{"compound": "solid Al(iPr-guan)3", "system": "molecular crystal, space group P-1, Z = 2 in the primitive cell, hypothetical structure based on the In analogue", "method": "r2SCAN-D4//rev-vdW-DF2", "remark": "the same calculation in rev-vdW-DF2 missed its lab check on differences between like compounds; melting and decomposition are ignored; this method overstates metal-organics' vapor pressures, on average over tenfold", "log10 of the vapor pressure in Pa at 25 °C": -5.0, "log10 of the vapor pressure in Pa at 200 °C": 3.2, "log10 of the vapor pressure in Pa at 250 °C": 4.5, "log10 of the vapor pressure in Pa at 300 °C": 5.5, "T_sub(P_vap = 1 Torr) [K]": 440}
{"compound": "solid Ru(C5H4Me)(CO)2Cl", "system": "molecular crystal, space group P21/c, 4 formula units per primitive cell", "method": "PBE0-D4//rev-vdW-DF2", "remark": "the same calculation in rev-vdW-DF2 missed its lab check on differences between like compounds; melting and decomposition are ignored; this method overstates metal-organics' vapor pressures, on average over tenfold", "log10 of the vapor pressure in Pa at 25 °C": -0.7, "log10 of the vapor pressure in Pa at 50 °C": 0.5, "log10 of the vapor pressure in Pa at 100 °C": 2.5, "log10 of the vapor pressure in Pa at 150 °C": 4.0, "T_sub(P_vap = 1 Torr) [K]": 362}
{"compound": "solid V(acac)2O", "system": "molecular crystal, sp. gr. P-1, Z(primitive) = 2", "method": "r2SCAN-D4//rev-vdW-DF2", "remark": "the same calculation in rev-vdW-DF2 missed its lab check on differences between like compounds; melting and decomposition are ignored; this method overstates metal-organics' vapor pressures, on average over tenfold", "log10 of the vapor pressure in Pa at 25 °C": -5.3, "log10 of the vapor pressure in Pa at 125 °C": 0.6, "log10 of the vapor pressure in Pa at 175 °C": 2.5, "log10 of the vapor pressure in Pa at 225 °C": 4.0, "T_sub(P_vap = 1 Torr) [K]": 438}
{"compound": "solid W(acac)(OMe)3O", "system": "molecular crystal, sp. gr. P21/c, Z(primitive) = 4", "method": "r2SCAN-D4//rev-vdW-DF2", "remark": "the same calculation in rev-vdW-DF2 missed its lab check on differences between like compounds; melting and decomposition are ignored; this method overstates metal-organics' vapor pressures, on average over tenfold", "log10 of the vapor pressure in Pa at 25 °C": -2.5, "log10 of the vapor pressure in Pa at 75 °C": 0.4, "log10 of the vapor pressure in Pa at 125 °C": 2.6, "log10 of the vapor pressure in Pa at 175 °C": 4.2, "T_sub(P_vap = 1 Torr) [K]": 387}
{"compound": "solid Si2H6O (SMILES [SiH3]O[SiH3])", "system": "molecular crystal structure, sp. gr. P212121, primitive cell containing 4 f.u.", "method": "rev-vdW-DF2", "remark": "this method missed its lab check on differences between like compounds; melting and decomposition are ignored; this functional's sublimation energies depend on the pseudopotentials", "log10 of the vapor pressure in Pa at -150 °C": -3.6, "log10 of the vapor pressure in Pa at -100 °C": 1.7, "log10 of the vapor pressure in Pa at -50 °C": 4.5, "log10 of the vapor pressure in Pa at 25 °C": 7.0, "T_sub(P_vap = 1 Torr) [K]": 179}
{"compound": "solid C3H6F5NOSi (SMILES C[N+]1(C)O[Si-]1(F)(F)C(F)(F)F)", "system": "Pnma molecular crystal, 4 f.u. per primitive cell", "method": "rev-vdW-DF2", "remark": "this method missed its lab check on differences between like compounds; melting and decomposition are ignored; the molecule's bonding changes as it leaves the crystal; this functional's sublimation energies depend on the pseudopotentials", "log10 of the vapor pressure in Pa at -50 °C": -1.2, "log10 of the vapor pressure in Pa at 0 °C": 1.7, "log10 of the vapor pressure in Pa at 25 °C": 2.8, "log10 of the vapor pressure in Pa at 50 °C": 3.7, "T_sub(P_vap = 1 Torr) [K]": 283}
{"compound": "solid Ta(C2H6Te)Cl5 (C2H6Te has SMILES C[Te]C)", "system": "molecular crystal, space group Cmc21, 2 formula units per primitive cell", "method": "r2SCAN-D4//rev-vdW-DF2", "remark": "the same calculation in rev-vdW-DF2 missed its lab check on differences between like compounds; melting and decomposition are ignored; this method overstates metal-organics' vapor pressures, on average over tenfold", "log10 of the vapor pressure in Pa at 25 °C": 0.7, "log10 of the vapor pressure in Pa at 75 °C": 2.9, "log10 of the vapor pressure in Pa at 125 °C": 4.5, "log10 of the vapor pressure in Pa at 175 °C": 5.7, "T_sub(P_vap = 1 Torr) [K]": 329}
{"compound": "solid Ga2(NMe2)4(Me)2", "system": "molecular crystal, space group P21/c, 4 formula units per primitive cell, an ordered model of a disordered crystal", "method": "PBE0-D4//rev-vdW-DF2", "remark": "the same calculation in rev-vdW-DF2 missed its lab check on differences between like compounds; melting and decomposition are ignored; this method overstates metal-organics' vapor pressures, on average over tenfold", "log10 of the vapor pressure in Pa at 25 °C": 0.9, "log10 of the vapor pressure in Pa at 75 °C": 3.3, "log10 of the vapor pressure in Pa at 125 °C": 5.0, "T_sub(P_vap = 1 Torr) [K]": 322}
{"compound": "solid Mo(C5H5)(CF3)(CO)3 (CF3 has SMILES F[C-](F)F)", "system": "molecular crystal, space group P1, 1 formula unit per primitive cell", "method": "r2SCAN-D4//rev-vdW-DF2", "remark": "the same calculation in rev-vdW-DF2 missed its lab check on differences between like compounds; melting and decomposition are ignored; this method overstates metal-organics' vapor pressures, on average over tenfold", "log10 of the vapor pressure in Pa at 25 °C": 0.7, "log10 of the vapor pressure in Pa at 75 °C": 2.8, "log10 of the vapor pressure in Pa at 125 °C": 4.4, "T_sub(P_vap = 1 Torr) [K]": 330}
{"compound": "Cu4(C3H9O3P)4(O2CCF3)4(cr) (SMILES code COP(OC)OC for C3H9O3P)", "system": "molecular solid, space group P-1, 2 f.u. per primitive cell, ordered approximation to the disordered crystal", "method": "rev-vdW-DF2", "remark": "this method missed its lab check on differences between like compounds; melting and decomposition are ignored; this method overstates metal-organics' vapor pressures, on average over tenfold; a very soft mode may overstate the entropy and pressure; this functional's sublimation energies depend on the pseudopotentials", "log10 of the vapor pressure in Pa at 25 °C": -6.0, "log10 of the vapor pressure in Pa at 125 °C": 0.1, "log10 of the vapor pressure in Pa at 175 °C": 2.1, "log10 of the vapor pressure in Pa at 225 °C": 3.7, "T_sub(P_vap = 1 Torr) [K]": 450}
{"compound": "crystalline GeBr4", "system": "molecular crystal, sp. gr. P21/c, Z(primitive) = 4", "method": "r2SCAN-D4//rev-vdW-DF2", "remark": "the same calculation in rev-vdW-DF2 missed its lab check on differences between like compounds; melting and decomposition are ignored", "log10 of the vapor pressure in Pa at -50 °C": 1.8, "log10 of the vapor pressure in Pa at 0 °C": 3.9, "log10 of the vapor pressure in Pa at 25 °C": 4.7, "log10 of the vapor pressure in Pa at 50 °C": 5.3, "T_sub(P_vap = 1 Torr) [K]": 230}
{"compound": "solid C4H14N2Si2 (SMILES CN(C)N1[SiH2]CC[SiH2]1)", "system": "molecular crystal, sp. gr. P21/c, Z(primitive) = 4", "method": "rev-vdW-DF2", "remark": "this method missed its lab check on differences between like compounds; melting and decomposition are ignored; this functional's sublimation energies depend on the pseudopotentials", "log10 of the vapor pressure in Pa at -50 °C": -1.2, "log10 of the vapor pressure in Pa at 0 °C": 1.9, "log10 of the vapor pressure in Pa at 25 °C": 3.1, "log10 of the vapor pressure in Pa at 50 °C": 4.1, "T_sub(P_vap = 1 Torr) [K]": 277}
{"compound": "crystalline HfBr4", "system": "molecular crystal, space group Pa-3, 8 formula units per primitive cell, hypothetical packing copied from the Ti analogue", "method": "r2SCAN-D4//rev-vdW-DF2", "remark": "the same calculation in rev-vdW-DF2 missed its lab check on differences between like compounds; melting and decomposition are ignored; the real compound may be bridged, and far less volatile", "log10 of the vapor pressure in Pa at -50 °C": 2.8, "log10 of the vapor pressure in Pa at 0 °C": 4.8, "log10 of the vapor pressure in Pa at 25 °C": 5.5, "log10 of the vapor pressure in Pa at 50 °C": 6.1, "T_sub(P_vap = 1 Torr) [K]": 210}
{"compound": "solid Ga2(C2H6NO)2(Me)4 (C2H6NO has SMILES CN(C)[O-])", "system": "molecular crystal, sp. gr. P21/c, Z(primitive) = 2", "method": "r2SCAN-D4//rev-vdW-DF2", "remark": "the same calculation in rev-vdW-DF2 missed its lab check on differences between like compounds; melting and decomposition are ignored; this method overstates metal-organics' vapor pressures, on average over tenfold", "log10 of the vapor pressure in Pa at 25 °C": 0.1, "log10 of the vapor pressure in Pa at 75 °C": 2.5, "log10 of the vapor pressure in Pa at 125 °C": 4.3, "T_sub(P_vap = 1 Torr) [K]": 339}
{"compound": "solid Ga(PMe3)Cl3", "system": "molecular crystal, space group P21/m, Z = 2 in the primitive cell, hypothetical structure based on the Al analogue", "method": "PBE0-D4//rev-vdW-DF2", "remark": "the same calculation in rev-vdW-DF2 missed its lab check on differences between like compounds; melting and decomposition are ignored; this method overstates metal-organics' vapor pressures, on average over tenfold", "log10 of the vapor pressure in Pa at 25 °C": -4.8, "log10 of the vapor pressure in Pa at 125 °C": 0.3, "log10 of the vapor pressure in Pa at 175 °C": 2.0, "log10 of the vapor pressure in Pa at 225 °C": 3.4, "T_sub(P_vap = 1 Torr) [K]": 451}
{"compound": "solid C22H49N3Si3 (SMILES C[Si](C)(C)N(C(=NC1CCCCC1)N([Si](C)(C)C)[Si](C)(C)C)C1CCCCC1)", "system": "molecular crystal, space group P-1, 2 formula units per primitive cell", "method": "r2SCAN+rVV10//rev-vdW-DF2", "remark": "the same calculation in rev-vdW-DF2 missed its lab check on differences between like compounds; melting and decomposition are ignored", "log10 of the vapor pressure in Pa at 25 °C": -6.6, "log10 of the vapor pressure in Pa at 150 °C": 0.5, "log10 of the vapor pressure in Pa at 200 °C": 2.3, "log10 of the vapor pressure in Pa at 250 °C": 3.7, "T_sub(P_vap = 1 Torr) [K]": 469}
{"compound": "solid Ga(NMe3)H3", "system": "molecular crystal, space group R3", "method": "PBE0-D4//rev-vdW-DF2", "remark": "the same calculation in rev-vdW-DF2 missed its lab check on differences between like compounds; melting and decomposition are ignored; this method overstates metal-organics' vapor pressures, on average over tenfold", "log10 of the vapor pressure in Pa at -50 °C": -1.1, "log10 of the vapor pressure in Pa at 0 °C": 1.6, "log10 of the vapor pressure in Pa at 25 °C": 2.6, "log10 of the vapor pressure in Pa at 50 °C": 3.5, "T_sub(P_vap = 1 Torr) [K]": 285}
{"compound": "solid Ga(dmap)2Cl", "system": "molecular crystal, sp. gr. P-1, Z(primitive) = 2", "method": "rev-vdW-DF2", "remark": "this method missed its lab check on differences between like compounds; melting and decomposition are ignored; this method overstates metal-organics' vapor pressures, on average over tenfold; this functional's sublimation energies depend on the pseudopotentials", "log10 of the vapor pressure in Pa at 25 °C": -2.8, "log10 of the vapor pressure in Pa at 75 °C": 0.0, "log10 of the vapor pressure in Pa at 125 °C": 2.0, "log10 of the vapor pressure in Pa at 175 °C": 3.6, "T_sub(P_vap = 1 Torr) [K]": 401}
{"compound": "solid Al2(C5H10N)2H4 (C5H10N has SMILES C1CC[N-]CC1)", "system": "molecular crystal, space group P21/c, 2 formula units per primitive cell", "method": "PBE0-D4//rev-vdW-DF2", "remark": "the same calculation in rev-vdW-DF2 missed its lab check on differences between like compounds; melting and decomposition are ignored; this method overstates metal-organics' vapor pressures, on average over tenfold; a very soft mode may overstate the entropy and pressure", "log10 of the vapor pressure in Pa at 25 °C": 0.0, "log10 of the vapor pressure in Pa at 75 °C": 2.3, "log10 of the vapor pressure in Pa at 125 °C": 4.0, "log10 of the vapor pressure in Pa at 175 °C": 5.4, "T_sub(P_vap = 1 Torr) [K]": 343}
{"compound": "solid Ga2(dmae)2Cl4", "system": "molecular crystal, sp. gr. P21/c, Z(primitive) = 2", "method": "r2SCAN+rVV10//rev-vdW-DF2", "remark": "the same calculation in rev-vdW-DF2 missed its lab check on differences between like compounds; melting and decomposition are ignored", "log10 of the vapor pressure in Pa at 25 °C": -9.0, "log10 of the vapor pressure in Pa at 175 °C": -0.5, "log10 of the vapor pressure in Pa at 225 °C": 1.2, "log10 of the vapor pressure in Pa at 275 °C": 2.6, "T_sub(P_vap = 1 Torr) [K]": 531}
{"compound": "solid C6H16F4N2Si (SMILES C[N+]1(C)CC[N+](C)(C)[Si-2]1(F)(F)(F)F)", "system": "molecular crystal, space group P21, 2 formula units per primitive cell", "method": "r2SCAN-D4//rev-vdW-DF2", "remark": "the same calculation in rev-vdW-DF2 missed its lab check on differences between like compounds; melting and decomposition are ignored", "log10 of the vapor pressure in Pa at 25 °C": -5.0, "log10 of the vapor pressure in Pa at 150 °C": 1.0, "log10 of the vapor pressure in Pa at 200 °C": 2.5, "log10 of the vapor pressure in Pa at 250 °C": 3.7, "T_sub(P_vap = 1 Torr) [K]": 461}
{"compound": "solid CH3NOSi (SMILES O=C=N[SiH3])", "system": "Pnma molecular crystal, 4 f.u. per primitive cell", "method": "rev-vdW-DF2", "remark": "this method missed its lab check on differences between like compounds; melting and decomposition are ignored; a very soft mode may overstate the entropy and pressure; this functional's sublimation energies depend on the pseudopotentials", "log10 of the vapor pressure in Pa at -150 °C": -3.8, "log10 of the vapor pressure in Pa at -100 °C": 1.6, "log10 of the vapor pressure in Pa at -50 °C": 4.5, "log10 of the vapor pressure in Pa at 25 °C": 7.0, "T_sub(P_vap = 1 Torr) [K]": 180}
{"compound": "solid Ti(C15H28N3)(NMe2)3 (C15H28N3 has SMILES CN(C)C(=NC1CCCCC1)[N-]C1CCCCC1)", "system": "molecular crystal, space group P21/c, 4 formula units per primitive cell", "method": "r2SCAN-D4//rev-vdW-DF2", "remark": "the same calculation in rev-vdW-DF2 missed its lab check on differences between like compounds; melting and decomposition are ignored; this method overstates metal-organics' vapor pressures, on average over tenfold", "log10 of the vapor pressure in Pa at 25 °C": -2.2, "log10 of the vapor pressure in Pa at 100 °C": 2.1, "log10 of the vapor pressure in Pa at 150 °C": 4.0, "log10 of the vapor pressure in Pa at 200 °C": 5.6, "T_sub(P_vap = 1 Torr) [K]": 375}
{"compound": "solid Zn(C8H16NS2)2 (C8H16NS2 has SMILES CCCN(C(=S)[S-])C(C)CC)", "system": "molecular solid, space group P21/c, 4 f.u. per primitive cell, ordered approximation to the disordered crystal", "method": "PBE0-D4//rev-vdW-DF2", "remark": "the same calculation in rev-vdW-DF2 missed its lab check on differences between like compounds; melting and decomposition are ignored; this method overstates metal-organics' vapor pressures, on average over tenfold", "log10 of the vapor pressure in Pa at 25 °C": -6.0, "log10 of the vapor pressure in Pa at 175 °C": 2.8, "log10 of the vapor pressure in Pa at 225 °C": 4.6, "log10 of the vapor pressure in Pa at 275 °C": 6.0, "T_sub(P_vap = 1 Torr) [K]": 431}
{"compound": "solid Cu2(C9H19N2O)2 (C9H19N2O has SMILES CCOC(=NC(C)C)[N-]C(C)C)", "system": "molecular crystal, sp. gr. P21/c, Z(primitive) = 2", "method": "r2SCAN-D4//rev-vdW-DF2", "remark": "the same calculation in rev-vdW-DF2 missed its lab check on differences between like compounds; melting and decomposition are ignored; this method overstates metal-organics' vapor pressures, on average over tenfold; a very soft mode may overstate the entropy and pressure", "log10 of the vapor pressure in Pa at 25 °C": -3.3, "log10 of the vapor pressure in Pa at 100 °C": 1.5, "log10 of the vapor pressure in Pa at 150 °C": 3.7, "log10 of the vapor pressure in Pa at 200 °C": 5.5, "T_sub(P_vap = 1 Torr) [K]": 386}
{"compound": "solid Ga2(mmp)2Cl4", "system": "molecular crystal, space group P21/c, 2 formula units per primitive cell", "method": "r2SCAN-D4//rev-vdW-DF2", "remark": "the same calculation in rev-vdW-DF2 missed its lab check on differences between like compounds; melting and decomposition are ignored; this method overstates metal-organics' vapor pressures, on average over tenfold", "log10 of the vapor pressure in Pa at 25 °C": -5.0, "log10 of the vapor pressure in Pa at 150 °C": 1.7, "log10 of the vapor pressure in Pa at 200 °C": 3.4, "log10 of the vapor pressure in Pa at 250 °C": 4.7, "T_sub(P_vap = 1 Torr) [K]": 435}
{"compound": "solid Ga2(C5H10N)2H4 (C5H10N has SMILES C1CC[N-]CC1)", "system": "molecular crystal, sp. gr. P21/c, Z(primitive) = 2", "method": "PBE0-D4//rev-vdW-DF2", "remark": "the same calculation in rev-vdW-DF2 missed its lab check on differences between like compounds; melting and decomposition are ignored; this method overstates metal-organics' vapor pressures, on average over tenfold", "log10 of the vapor pressure in Pa at 25 °C": -1.2, "log10 of the vapor pressure in Pa at 50 °C": 0.1, "log10 of the vapor pressure in Pa at 100 °C": 2.2, "log10 of the vapor pressure in Pa at 150 °C": 3.8, "T_sub(P_vap = 1 Torr) [K]": 371}
{"compound": "solid Cu(C9H15N2)2 (C9H15N2 has SMILES CCN=C(C)C=C1CCC[N-]1)", "system": "molecular crystal, sp. gr. C2/c, Z(primitive) = 2", "method": "PBE0-D4//rev-vdW-DF2", "remark": "the same calculation in rev-vdW-DF2 missed its lab check on differences between like compounds; melting and decomposition are ignored; this method overstates metal-organics' vapor pressures, on average over tenfold", "log10 of the vapor pressure in Pa at 25 °C": -2.2, "log10 of the vapor pressure in Pa at 125 °C": 3.0, "log10 of the vapor pressure in Pa at 175 °C": 4.7, "log10 of the vapor pressure in Pa at 225 °C": 6.0, "T_sub(P_vap = 1 Torr) [K]": 377}
{"compound": "solid Ni(C6H14PSe2)2 (C6H14PSe2 has SMILES CC(C)P(=[Se])([Se-])C(C)C)", "system": "molecular crystal, sp. gr. P21/c, Z(primitive) = 2", "method": "PBE0-D4//rev-vdW-DF2", "remark": "the same calculation in rev-vdW-DF2 missed its lab check on differences between like compounds; melting and decomposition are ignored; this method overstates metal-organics' vapor pressures, on average over tenfold; a very soft mode may overstate the entropy and pressure", "log10 of the vapor pressure in Pa at 25 °C": -8.5, "log10 of the vapor pressure in Pa at 200 °C": 1.6, "log10 of the vapor pressure in Pa at 250 °C": 3.3, "log10 of the vapor pressure in Pa at 300 °C": 4.6, "T_sub(P_vap = 1 Torr) [K]": 487}
{"compound": "solid C8H24O12Si8 (SMILES C[Si]12O[Si]3(C)O[Si]4(C)O[Si](C)(O1)O[Si]1(C)O[Si](C)(O2)O[Si](C)(O3)O[Si](C)(O4)O1)", "system": "molecular solid, R-3, 1 f.u. per primitive cell", "method": "PBE0-D4//rev-vdW-DF2", "remark": "the same calculation in rev-vdW-DF2 missed its lab check on differences between like compounds; melting and decomposition are ignored", "log10 of the vapor pressure in Pa at 25 °C": -11.2, "log10 of the vapor pressure in Pa at 250 °C": 0.4, "log10 of the vapor pressure in Pa at 300 °C": 1.7, "log10 of the vapor pressure in Pa at 350 °C": 2.8, "T_sub(P_vap = 1 Torr) [K]": 593}
{"compound": "solid C3H9Cl3N2Si (SMILES CN(C)N(C)[Si](Cl)(Cl)Cl)", "system": "molecular crystal, sp. gr. P21/c, Z(primitive) = 4", "method": "r2SCAN-D4//rev-vdW-DF2", "remark": "the same calculation in rev-vdW-DF2 missed its lab check on differences between like compounds; melting and decomposition are ignored", "log10 of the vapor pressure in Pa at -25 °C": 0.9, "log10 of the vapor pressure in Pa at 25 °C": 3.3, "log10 of the vapor pressure in Pa at 75 °C": 5.0, "T_sub(P_vap = 1 Torr) [K]": 272}
{"compound": "solid Al3(OMe)3Cl6", "system": "molecular crystal, sp. gr. P21/c, Z(primitive) = 4", "method": "rev-vdW-DF2", "remark": "this method missed its lab check on differences between like compounds; melting and decomposition are ignored; this method overstates metal-organics' vapor pressures, on average over tenfold; this functional's sublimation energies depend on the pseudopotentials", "log10 of the vapor pressure in Pa at 25 °C": -2.9, "log10 of the vapor pressure in Pa at 75 °C": 0.0, "log10 of the vapor pressure in Pa at 125 °C": 2.1, "log10 of the vapor pressure in Pa at 175 °C": 3.8, "T_sub(P_vap = 1 Torr) [K]": 398}